With optB88-vdW//rev-vdW-DF2, we obtain for the splitting of surface-bound SiHOCH(CH₂N(CH₃)₂)(CH₃) into surface-bound SiOCH(CH₂N(CH₃)₂)(CH₃) and one H adatom on the NiSi₂(111) slab terminated by silicon (remark: the same calculation in rev-vdW-DF2 missed its lab check) a reaction barrier measured from the adsorbed reactant of 0.31 eV. Calculations on a Zn atom (bonded to 4 O at 1.93 to 2.04 Å) in amorphous Ga-Zn-O with Ga:Zn = 1:1 (defect-free, melt-quenched sample 2) with r²SCAN with semicore states (remark: such values missed their lab check; a learned potential made the glass) yield an electric quadrupole interaction constant C_Q(⁶⁷Zn) of 13.6 MHz. Calculations on Ba on W's site in 2H-WS2 (P63/mmc) with r²SCAN+rVV10 with HSE06 band edges (remark: not converged with the cell's size; a charge may not be stable) yield a transition level ε(+1/0) measured from the VBM of 0.04 eV and a transition level ε(+1/0) measured down from the CBM of 1.54 eV. Calculations on the reaction chain-C6* → CCCCC* + C* on Si-terminated C54-TiSi2(111) (chain-C6: a chain of bare carbon atoms) with harmonic transition-state theory on r²SCAN+rVV10//rev-vdW-DF2 (remark: the same calculation in rev-vdW-DF2 missed its lab check on barriers; the surface itself rearranges) yield a log₁₀ of the forward rate constant k_f (s⁻¹) at 200 °C of -0.6, a log₁₀ of the forward rate constant k_f (s⁻¹) at 300 °C of 1.9, a log₁₀ of the forward rate constant k_f (s⁻¹) at 400 °C of 3.7 and a log10 of the reverse reaction rate per site in s⁻¹ at unit coverages and 300 °C of -0.9.